| Compound | Space group | Theory | Bulk modulus [GPa] |
|---|---|---|---|
| Pb5 Tl7 | Pmm2 | r²SCAN | 35 |
| Sc1 Sn1 Ti2 | Cmcm | r²SCAN | 93 |
| bismuth orthoborate (BiBO$_3$) | P2$_1$/c | r²SCAN | 62 |
| In4 Mg7 Pr3 | C2/m | r2SCAN+rVV10 | 50 |
| LiCa3Te4 | Pm-3m | r2SCAN+rVV10 | 37 |
| Ir1 V7 | Im-3m | r²SCAN | 226 |
| Al4 As1 Sb3 | I-42m | r²SCAN | 60 |
| Si3 Sn1 Ti2 | C222$_1$ | r²SCAN | 126 |
| Ge1 Sc2 Te4 | C2/m | r²SCAN | 41 |
| C2 Cr1 Ti1 | P6$_3$/mmc | GGA-PBEsol | 315 |
| scheelite-type NaNdMo$_2$O$_8$ | - | r²SCAN | 78 |
| ScInO3 | P63cm | r²SCAN | 172 |
| Sb1 Sn4 Te7 | P-3m1 | r2SCAN+rVV10 | 34 |
| MgSiSbP | I212121 | r²SCAN | 59 |
| Li2CaHfF8 | I-4 | r2SCAN+rVV10 | 86 |
| hexagonal antiperovskite Ba$_3$BiN | - | r²SCAN | 27 |
| HfSi | Cmcm | r²SCAN | 161 |
| Hf3 Mn1 Pt12 | P4/mmm | r²SCAN | 242 |
| Nd5Pb2Sn2 | Cmce | r²SCAN | 56 |
| Tl3AsO4 | P63 | r²SCAN | 11 |
| Li2BaMg2Si2 | R-3m | r2SCAN+rVV10 | 43 |
| Mg4 O9 W2 | C2/c | r2SCAN+U | 158 |
| Ge2 Sc2 Zn1 | P4/mbm | r²SCAN | 95 |
| V5Ga2C3 | R-3m | r²SCAN | 204 |